At the r²SCAN level, amorphous 22.7Ga$_{2}$O$_{3}$·40.5SnO$_{2}$·36.8SiO$_{2}$ (remark: a learned potential made the glass) shows a zero-frequency dielectric constant of 9.80.